{"formula": "WMo", "sg": "Imma", "case": "(001) surface, 8.9 Å film", "xc": "DFT (PBEsol)", "specific surface energy [J m⁻²]": 3.36}
{"formula": "RuIrCo", "sg": "P3m1, #156", "case": "neutral Ir-site vacancy, 27-atom supercell", "xc": "DFT (r2SCAN)", "remark": "doubtful", "total magnetic moment per cell [μ_B]": 18.73}
{"formula": "TaW3Mo (010)", "sg": "Fmm2, #42", "case": "slab thickness = 9.0 Å", "xc": "DFT (r2SCAN)", "density of electronic states g(E) within roughly 0.2 eV on either side of the Fermi level [states/eV per atom]": 0.690}
{"formula": "ordered W0.5Mo0.5Al5", "sg": "P312, #149", "case": "Pb-on-Al substitution (site 1 of 5), 10% Pb doping", "xc": "DFT (PBE)", "lattice parameter a [Å]": 5.043, "lattice constant c [Å]": 9.027, "average nearest-neighbor distance at the 12-coordinate dopant site [Å]": 2.923, "relative variation of the volume per atom [%]": 7.042}
{"formula": "MoSeTe", "sg": "Pmma, #51", "case": "isolated sheet, 1-layer", "xc": "DFT (LDA)", "directionally averaged hole effective mass (harmonic mean) [mₑ]": 0.680}
{"formula": "InGaN2", "sg": "P3m1", "case": "neutral N vacancy (site 1 of 6), 36-atom cell, from the pure elements", "xc": "DFT (PBE)", "formation energy [eV]": 2.24}
{"formula": "BaSrZr2O6", "sg": "Pmn21", "xc": "DFT (PBE)", "remark": "doubtful", "directionally averaged hole effective mass (harmonic mean) [mₑ]": 5.234}
{"formula": "VHfTaSe6", "sg": "R3, #146", "case": "isolated sheet, 1-layer", "xc": "PBE+D3(BJ)", "remark": "doubtful", "cleaving energy [J m⁻²]": 0.53}